crystal, symmetry, functional, spontaneous magnetization [T]
La2CuCoO6, R-3, r2SCAN+U, 0.20